Calculated properties

Task: estimate the r²SCAN with half a core hole result for an O atom (neighbours Zn at 1.98 Å (which has 4 O), Zn at 2.10 Å (4 O), In at 2.11 Å (5 O), In at 2.15 Å (5 O)) in amorphous InZnO_x (In/Zn = 1/2) (quenched sample no. 6, free of defects, convolved with a 1 eV broadening function, energies calibrated on the observed peak of ZnO) (remark: not checked against measurements; a learned potential made the glass).
Answer: peak cross-section of the O K-edge absorption (1st of 2 peaks) 1.09 Mb and peak cross-section of the O K-edge absorption (2nd of 2 peaks) 0.93 Mb

Q: What does DFT-HSE06 give for Y on Al's site next to a vacancy of N in wurtzite AlN (space group P63mc) (charge -1, spin 1, about Cs symmetry, nucleus: N with 4 Al at 1.88 to 1.91 Å, 4.2 Å from the atom with the most spin, mean of 2 alike) (remark: the ground state is unsure)?
A: The principal ¹⁴N hyperfine value (smallest in size) is 5.65 MHz, the principal ¹⁴N hyperfine value (middle in size) is 5.76 MHz, the principal ¹⁴N hyperfine value (largest in size) is 8.07 MHz and the core-polarization part of the isotropic ¹⁴N hyperfine coupling is -0.56 MHz.

Q: What does HSE06-D3(BJ)//r²SCAN+rVV10 give for the reaction O-H* + Si2Cl6 → O-Si(SiCl3)Cl2* + HCl (first ligand exchange; SiCl3 = trichlorosilyl) on dried amorphous SiO2, with strained, exposed Si and 1.4 free OH per nm² (periodic cell with a 1.45 nm² cross section) (remark: r2SCAN+rVV10 missed its lab check on barriers; includes a rearrangement after desorption; may bind too strongly, as part of the slab is held; one patch of a glass that a learned potential made)?
A: The overall barrier (largest rise from any state to a later one, desorption included) is 0.98 eV.

Q: What does LDA on r²SCAN+rVV10 geometries give for a zero-bias junction of FE HfO2(001) (Pca2_1) with N-terminated TaN(111) on both sides (8 cation layers, rock-salt TaN strained to match the film, abrupt interfaces, single domain, polarization referenced to cubic fluorite) (remark: the same calculation in HSE06 missed its lab check; an electrode reconstructed)?
A: The electron barrier (interface that the polarization points away from) is 1.30 eV, the electron barrier (interface that the polarization points toward) is 3.19 eV and the hole barrier (interface that the polarization points toward) is 1.22 eV.

Task: estimate the r²SCAN + one-dimensional multiphonon theory with HSE06 coupling result for Os on Ti's site in rutile TiO2 (space group P42/mnm) (net spin 1 μB at charge +3 and 2 μB at charge +2) (remark: depends on the cell's size; from an extrapolated curve; other routes probably dominate; such values missed their lab check badly, and real capture can be far faster).
Answer: direct multiphonon capture cross-section at 300 K (electron capture at charge +3) 5.4e-21 cm²

Q: What does DFT-HSE06 give for Si replacing Zr complexed with a vacancy on the O sublattice in m-zirconium dioxide (charge -1, spin 1/2, on the O site with 3 Zr at a mean 2.09 Å, about C1 symmetry, nucleus: O with 1 Si at 1.69 Å and 2 Zr at 2.10 to 2.22 Å, 1.69 Å from the atom with the most spin)?
A: The net p spin on the atom (in its PAW sphere) is 0.023 electrons.

Q: What does harmonic transition-state theory on rev-vdW-DF2 give for the reaction Ti(N(CH3)2)2Cl2* → Ti(N(CH3)2)2Cl* + Cl* on Al-terminated γ-TiAl(110) precovered with 3.7 N(CH3)2 per nm² (1.37 nm² cell) (remark: this method missed its lab check on clean surfaces' barriers; the program warned about an electronic state; the layer rearranges into a higher form than its reference, and a lower one may exist; may be too fast, as any rise to the separated fragments isn't counted)?
A: The log10 of the forward rate constant in s⁻¹ (200 °C) is -6.3, the log10 of the forward rate constant in s⁻¹ (300 °C) is -3.7, the log10 of the forward rate constant in s⁻¹ (400 °C) is -1.9 and the log10 of the reaction probability per collision from the gas (300 °C, if the layer doesn't block it) is -16.8.

Q: What does binary-encounter-Bethe (BEB) theory on G0W0 levels//ωB97X-D3(BJ) give for gaseous MnS2 (name: manganese disulfide) (remark: not checked against measurements; spin-contaminated)?
A: The total electron-impact ionization cross section at 70 eV is 11.4 Å², the total electron-impact ionization cross section at 100 eV is 10.8 Å², the total electron-impact ionization cross section at 200 eV is 8.45 Å², the total electron-impact ionization cross section at 500 eV is 4.98 Å² and the total electron-impact ionization cross section at 1000 eV is 3.04 Å².

Q: What does HSE06 on r²SCAN geometries give for an O atom (bonded to 4 Zn; 3.19 Å from the defect) at an O vacancy (charge 0; the missing O was bonded to 1 Ga and 2 Zn; nearest metals Zn at 1.3 Å, Ga at 1.6 Å, Zn at 2.2 Å, Zn at 3.4 Å and Ga at 3.4 Å) in amorphous GaZnO_x (Ga/Zn = 1/2) (remark: such values missed their lab check; a learned potential made the glass)?
A: The quadrupole coupling C_Q of ¹⁷O is 2.08 MHz.

Q: What does RPBE//rev-vdW-DF2 give for Ir(100) with adsorbed CCHCHCCCHCHC (remark: the same calculation in rev-vdW-DF2 missed its lab check)?
A: The formation energy (against CH4(g) and H2(g)) is 9.95 eV.

Q: What does DFT-r2SCAN give for a Ga atom (bonded to 4 O; 3.57 Å from the defect) at an O vacancy with one H 2.5 Å away (charge -1; as H on metal; the missing O was bonded to 2 In, 1 Ga and 1 Zn; the metals nearest to the vacant site are In at 1.8 Å, In at 1.9 Å, Ga at 2.3 Å, Zn at 2.5 Å and Zn at 3.7 Å) in amorphous indium gallium zinc oxide with an atomic ratio of In:Ga:Zn = 1:3:2 (remark: not checked against measurements; a learned potential made the glass; metals trap two of the electrons, and in HSE06 such forms are almost never as stable as charge +1; without the cell's charged background, about 0.2 eV higher per unit of positive charge; with the core hole its sign may differ)?
A: The initial-state Ga 1s binding-energy shift (relative to its element's mean in the defect-free film) is -0.19 eV and the initial-state Ga 1s binding-energy shift (relative to the same atom without the defect) is 0.02 eV.

Q: What does HISS give for P on Ge's site next to P on Ge's site in diamond-cubic Ge (space group Fd-3m) (net spin 1 μB at charge +1 and 0 μB at charge 0) (remark: the pair isn't bound at some charges; such barriers missed their lab check, and real ones can be far lower)?
A: The Marcus capture barrier (electron capture at charge +1) is 0.16 eV, the classical capture barrier from the configuration-coordinate curves (hole capture at charge 0) is 0.14 eV and the Marcus capture barrier (hole capture at charge 0) is 0.09 eV.

Q: What does ωB97M-V/SMD//B3LYP-D4 with no outer waters give for [SrBr(H2O)6]⁺ in aqueous solution (singlet complex with a pentagonal-bipyramidal structure)?
A: The HOMO energy is -9.108 eV, the LUMO energy (may be a diffuse state) is 0.283 eV, the continuum solvation energy is -402.5 kJ/mol and the dipole moment (about the center of mass) is 17.05 D.

Task: estimate the rev-vdW-DF2 result for Al(C2H5)(acac) adsorbed on Al/Cu-terminated θ-CuAl2(101) (acac: acetylacetonate).
Answer: net Bader charge on the adsorbate -0.99 e, work function change on adsorption (one adsorbate per 1.88 nm²) -0.38 eV and highest harmonic wavenumber of the adsorbate 3062 cm-1

Q: What does HSE06 on r²SCAN geometries give for a Zn atom (bonded to 4 O at 1.91 to 2.00 Å) (the lower in coupling of 2 such) in amorphous indium gallium zinc oxide with an atomic ratio of In:Ga:Zn = 2:1:2 (melt-quench model no. 5, without defects) (remark: such values missed their lab check; a learned potential made the glass)?
A: The quadrupole coupling C_Q of ⁶⁷Zn is -19.3 MHz.

Q: What does DFT-r2SCAN give for an O atom (bonded to 4 Zn; 3.86 Å from the defect) at an O vacancy holding two H (charge +2; as one H on metal and a hydroxyl; the missing O was bonded to 4 Zn; nearest metals Zn at 1.7 Å, Zn at 2.0 Å, Zn at 2.2 Å, Zn at 2.6 Å and In at 3.1 Å) in amorphous In-Zn oxide (In:Zn = 1:5) (remark: such values missed their lab check; a learned potential made the glass; includes a lasting rearrangement of the glass; the sign means little, as η is near 1)?
A: The quadrupole coupling C_Q of ¹⁷O is -2.10 MHz and the field-gradient asymmetry η is 0.95.

Q: What does PBEsol ΔSCF on r²SCAN+rVV10 geometries give for a C atom (bonded to O and Cr, and to O of the surface) of intact adsorbed Cr(CO)6 on hydroxylated monoclinic HfO2(-111) surface (2.3 terminal OH/nm², 2.3 bridging OH/nm²) (adsorption density 0.76 nm⁻²) (remark: its lab check passed, but had no case like this; a bond of the surface opens; less sure, as electrons probably drifted into a level that the hole pulls down)?
A: The core-level C 1s binding energy (from the vacuum level of the adsorbate-free surface, calibrated to one measured line) is 292.37 eV.

Q: What does rev-vdW-DF2//r²SCAN+rVV10 give for AsH3 on GaN(0001) where each top Ga atom carries either NH2 (three in four) or NH3 (one in four) (molecular adsorption, coverage 0.95 nm⁻²) (remark: not checked against measurements; the slab has an unscreened polarization field)?
A: The adsorption energy (negative if bound) is -0.19 eV.

Q: What does HSE06 ΔSCF on r²SCAN geometries give for a Zn atom (neighbours O at 1.88, 2.06 and 2.07 Å; H at 1.61 Å; nearest metal Zn at 2.76 Å; 1.61 Å from the defect) at an O vacancy holding two H (charge 0; as two H on metals; the missing O was bonded to 1 In, 1 Ga and 2 Zn; nearest metals In at 2.1 Å, Zn at 2.1 Å, Zn at 2.1 Å, Ga at 2.5 Å and Zn at 3.4 Å) in amorphous In-Ga-Zn oxide (In:Ga:Zn = 1:1:2) (remark: not checked against measurements; a learned potential made the glass)?
A: The core-level Zn 2p binding-energy shift (relative to its element's mean in the defect-free film) is 0.17 eV.

Q: What does ωB97X-D3(BJ) give for the gas-phase oxygen transfer Cu(acac) + N2O → CuO(acac) + N2 (acac: acetylacetonate)?
A: The Hirshfeld charge on the Cu in the first reactant is 0.41 e, the N-O distance (reacting bond in the second reactant) is 1.18 Å, the N-O Mayer bond order (reacting bond in the second reactant) is 1.74 and the Hirshfeld charge on the N at the reaction site in the second reactant is 0.22 e.

Task: estimate the ωB97M-V//r²SCAN+rVV10 result for C2H4 adsorbed on Si(100)-(2×1), with one F on each dimer atom (coverage 0.85 per nm², reacted: 2 of its C on 1 Si, inserted into a surface bond, and in the surface 1 Si-Si bond opened) (remark: not checked against measurements; other products may be lower).
Answer: reactive adsorption energy from the gas (negative if exothermic) -1.90 eV

Q: What does r²SCAN+rVV10//rev-vdW-DF2 give for the reaction cyclo[C(C)CHCHCHCH]* → CHCHC(C)CHCH* on Si-terminated HfSi(210) (axes b < c < a) (remark: the same calculation in rev-vdW-DF2 missed its lab check)?
A: The activation barrier from the adsorbed reactant is 1.39 eV.

Task: estimate the G0W0@ωB97X-D3(BJ)//ωB97X-D3(BJ) result for gaseous SbCl5 (name: antimony pentachloride).
Answer: binding energy of occupied level 1 (counted from the highest, with levels of like energy grouped) 11.7 eV

Task: estimate the r²SCAN with half a core hole result for an O atom (neighbours Zn at 2.06 Å (which has 4 O), In at 2.17 Å (5 O), In at 2.18 Å (6 O), In at 2.18 Å (5 O); 3.25 Å from the defect) at an O vacancy (charge 0; the missing O was bonded to 3 In and 1 Zn; nearest metals In at 1.6 Å, Zn at 1.8 Å, In at 2.0 Å, In at 2.9 Å and In at 3.7 Å) in amorphous InZnO_x (In/Zn = 2/1) (broadened by 1 eV, energy scale aligned to the experimental peak of ZnO) (remark: not checked against measurements; a learned potential made the glass; includes a lasting rearrangement of the glass).
Answer: peak cross-section of the O K-edge absorption (1st of 2 peaks) 0.82 Mb and peak cross-section of the O K-edge absorption (2nd of 2 peaks) 1.33 Mb

Task: estimate the DFT-HSE06 result for Ir replacing Si in 3C-silicon carbide (3C polytype, charge 0, spin 1/2, about Cs symmetry, nucleus: C with 4 Si at 1.88 to 1.89 Å, 4.77 Å from the atom with the most spin, mean of 2 alike, the 4th highest in isotropic coupling's size of 4 such) (remark: probably depends on the cell's size).
Answer: isotropic ¹³C hyperfine coupling a 10.9 MHz, axial ¹³C hyperfine coupling b (A∥ = a + 2b) 0.69 MHz, net spin on the atom (in its Voronoi cell) 0.008 electrons, net s spin on the atom (in its PAW sphere) 0.002 electrons and net p spin on the atom (in its PAW sphere) 0.003 electrons

Task: estimate the HSE06 on r²SCAN+rVV10 geometries result for Sc-doped m-Hf0.25Zr0.75O2 (P21/c), 12.5 cat% Sc, with 3.12% compensating O vacancies (fully relaxed Zr21Hf7Sc4O62 supercell, one special quasi-random structure) (remark: not checked against measurements).
Answer: calculated band gap (counting any defect levels) 5.01 eV

Q: What does PBEsol on rescaled r²SCAN geometries give for an isolated 2.94 nm thick (110) slab of MoSi2 (molybdenum disilicide) (space group #139) (13 atomic planes, ordered array of 5.6 H adatoms per nm² on the upper surface, at 300 K, current flow in the [1-10] direction) (remark: not checked against measurements)?
A: The ballistic conductance per width is 9.03 G₀/nm, the ballistic conductance per cross-sectional area is 0.238 ×10¹⁵ S/m², the ratio to the bulk's ballistic conductance per area is 1.96, the ratio to the bulk's conductivity (at the same constant relaxation time) is 1.48 and the ratio to the clean film's ballistic conductance (along the same crystal direction) is 0.976.

Q: What does r²SCAN+rVV10 give for the reaction Si-C + H2S → Si-SH + H-C of one molecule with one Si-C bond in a-SiOCN (11 at.% H, Si40O40N18C10H14 supercell) (bond of 1.98 Å with low transition-state and product energies, the attacked Si with 2 O, 1 N, 1 C, the leaving C with 2 H, 2 Si at 97°, 109° and 140° to the bond) (remark: barely checked against measurements; the glass is a bond-switching model; probably about 0.2 eV too low, to judge by coupled cluster on molecules; includes a lasting rearrangement of the glass)?
A: The transition-state energy (relative to the free gas and the empty glass) is 1.19 eV.

Task: estimate the optB86b-vdW on r²SCAN geometries result for Os in an interstitial position in W2C (ditungsten carbide) (space group #162) (remark: not checked against measurements).
Answer: solution energy (against bulk Os) 5.87 eV

Task: estimate the PBE0-D3(BJ)/SMD//B3LYP-D4 result for the aqueous cleavage of the Si-Ge bond of Si(OH)-Ge at a corner of a ten-atom cage cut from silicon and capped with H, as on a (111) face, with Si elsewhere (a cluster model of SiGe) by HF2⁻ (microsolvated by 3 extra waters, 1 mol/L etchant, associative route) (remark: this method missed its lab check).
Answer: Gibbs energy of the reactant complex relative to the separated reactants (25 °C) 15.8 kJ/mol, Gibbs energy of the first transition state relative to the separated reactants (Si-F forms, 25 °C) 50.9 kJ/mol, Gibbs energy of the first intermediate relative to the separated reactants (adduct, 25 °C) 40.3 kJ/mol, Gibbs energy of the second intermediate relative to the separated reactants (with the bond broken and a new group on the center, 25 °C) 42.6 kJ/mol, Gibbs energy of the third transition state relative to the separated reactants (H transfer, 25 °C) 54.8 kJ/mol and Gibbs energy of the product complex relative to the separated reactants (25 °C) -17.8 kJ/mol

Task: estimate the harmonic transition-state theory on r²SCAN+rVV10//rev-vdW-DF2 result for Al(CH3)3* ⟶ Al(CH3)2* + CH3* on Al/Co-terminated CoAl(110) with a PF3 areal density of 3.3 per nm² (simulation cell of 0.91 nm² in the surface plane) (remark: the same calculation in rev-vdW-DF2 missed its lab check on clean surfaces' barriers; an adsorbed state may be short-lived; the energy of spin polarization is rev-vdW-DF2's; no saddle, as the path falls straight to the products; the slab's lower magnetic state isn't used; DFT didn't follow the whole path).
Answer: log10 of the backward rate constant in s⁻¹ (300 °C, per site at unit coverages) -1.3

Q: What does DD-RSH-CAM give for Au replacing B in Al7BN8 (space group #8) (ordered alloy)?
A: The distance from the Au atom to its nearest neighbour, N (charge -1) is 2.17 Å, the displacement of the Au atom from the lattice site (charge -1) is 0.15 Å, the distance from the Au atom to its nearest neighbour, N (charge -2) is 2.26 Å and the displacement of the Au atom from the lattice site (charge -2) is 0.12 Å.